{"formula": "C14H24CoN2O15P4", "sg": "C2/c", "xc": "rVV10", "formation enthalpy [eV atom⁻¹]": -0.77}
{"formula": "S5 Te3 Ti4", "sg": "P3m1", "xc": "LDA", "remark": "doubtful: it includes the strain energy of another functional's geometry", "formation enthalpy [eV atom⁻¹]": -1.20}
{"formula": "In2 N4 Sc1 Y1", "sg": "R3m", "xc": "SevenNet-l3i5 (machine-learned potential)", "formation enthalpy [eV atom⁻¹]": -0.78}
{"formula": "C10H6As4S4", "sg": "Fmmm", "xc": "LDA", "remark": "doubtful: it includes the strain energy of another functional's geometry", "formation enthalpy [eV atom⁻¹]": 0.26}
{"formula": "AgCo5Al6", "sg": "Cmmm", "xc": "BEEF-vdW", "formation enthalpy [eV atom⁻¹]": -0.44}
{"formula": "Al7 As8 In1", "sg": "Pmm2", "xc": "r²SCAN", "formation enthalpy [eV atom⁻¹]": -0.59}
{"formula": "AgSn2Bi", "sg": "P21/m", "xc": "GGA-PBEsol", "formation enthalpy [eV atom⁻¹]": 0.02}
{"formula": "Cr3 Ni1", "sg": "Pm-3n", "xc": "GGA-PBEsol", "formation enthalpy [eV atom⁻¹]": 0.05}
{"formula": "Al3 As2 Ga3 Sb4", "sg": "P3m1", "xc": "r²SCAN", "formation enthalpy [eV atom⁻¹]": -0.27}
{"formula": "F6 Mn1 Tl2", "sg": "P-3m1", "xc": "TM", "formation enthalpy [eV atom⁻¹]": -2.30}
{"formula": "La1 P1 Rh2", "sg": "Cmmm", "xc": "HSE", "remark": "doubtful: it includes the strain energy of another functional's geometry", "formation enthalpy [eV atom⁻¹]": -1.26}
{"formula": "LaAu2Li2", "sg": "I4/mmm", "xc": "HSE", "formation enthalpy [eV atom⁻¹]": -0.61}
{"formula": "Ca1 Ge1 S2", "sg": "Fd-3m", "xc": "r²SCAN", "formation enthalpy [eV atom⁻¹]": -1.24}
{"formula": "Br6 Cd1 Rh1", "sg": "R-3", "xc": "r²SCAN", "formation enthalpy [eV atom⁻¹]": -0.69}
{"formula": "Al1 Co6 Ge5", "sg": "Cmmm", "xc": "r2SCAN+rVV10", "remark": "doubtful: it includes the strain energy of another functional's geometry", "formation enthalpy [eV atom⁻¹]": -0.06}
{"formula": "UAu2Si2", "sg": "P4/nmm", "xc": "mBEEF", "remark": "not the ground state; doubtful: it includes the strain energy of another functional's geometry", "formation enthalpy [eV atom⁻¹]": -0.12}
{"formula": "InPbGaF6", "sg": "P312", "xc": "SCAN", "remark": "doubtful: it includes the strain energy of another functional's geometry", "formation enthalpy [eV atom⁻¹]": -2.43}
{"formula": "Ni7 Pd1 Pt1 Ru3", "sg": "Pmmm", "xc": "AM05", "remark": "doubtful: it includes the strain energy of another functional's geometry", "formation enthalpy [eV atom⁻¹]": 0.18}
{"formula": "Nb2 S3 Se3 Ta1", "sg": "P3m1", "xc": "r2SCAN+rVV10", "remark": "doubtful: it includes the strain energy of another functional's geometry", "formation enthalpy [eV atom⁻¹]": -1.07}
{"formula": "Pd3CuIn2", "sg": "P3m1", "xc": "GGA-PBEsol", "formation enthalpy [eV atom⁻¹]": -0.14}
{"formula": "Al2B2P3Sb", "sg": "R3m", "xc": "GGA-PBEsol", "formation enthalpy [eV atom⁻¹]": -0.14}
{"formula": "C10 F4 N4 S4", "sg": "P21/c", "xc": "HSE06+D3(BJ)", "remark": "doubtful: it includes the strain energy of another functional's geometry", "formation enthalpy [eV atom⁻¹]": -0.18}
{"formula": "Hg2 S1 Sn1 Te2", "sg": "Imm2", "xc": "PET-MAD-S 1.6 (machine-learned potential)", "formation enthalpy [eV atom⁻¹]": -0.17}
{"formula": "Ag2 Pd1 Se2", "sg": "Cmc21", "xc": "PET-OMat-S (machine-learned potential)", "formation enthalpy [eV atom⁻¹]": -0.15}
{"formula": "Al1 B1 In2 Sb4", "sg": "Amm2", "xc": "TPSS", "formation enthalpy [eV atom⁻¹]": 0.19}
{"formula": "C1 Ga1 Mn1 Mo1", "sg": "P-3m1", "xc": "PET-OMat-S (machine-learned potential)", "formation enthalpy [eV atom⁻¹]": -0.16}
{"formula": "Cu1 F6 V1", "sg": "R-3", "xc": "GGA-PBEsol", "formation enthalpy [eV atom⁻¹]": -2.38}
{"formula": "Hg1 Mg3 S2 Se2", "sg": "R3m", "xc": "GGA-PBEsol", "formation enthalpy [eV atom⁻¹]": -1.00}
{"formula": "Nb1 Zn6 Zr1", "sg": "Amm2", "xc": "vdW-DF2", "remark": "doubtful: it includes the strain energy of another functional's geometry", "formation enthalpy [eV atom⁻¹]": -0.09}
{"formula": "Hg2 Mg1 Se4 Zn1", "sg": "Ama2", "xc": "GGA-PBEsol", "formation enthalpy [eV atom⁻¹]": -0.56}
{"formula": "S1 Te1 W1", "sg": "P2/m", "xc": "rVV10", "formation enthalpy [eV atom⁻¹]": -0.22}
{"formula": "Cr1 Li1 O4 Rb1", "sg": "P63", "xc": "WC", "remark": "doubtful: it includes the strain energy of another functional's geometry", "formation enthalpy [eV atom⁻¹]": -2.07}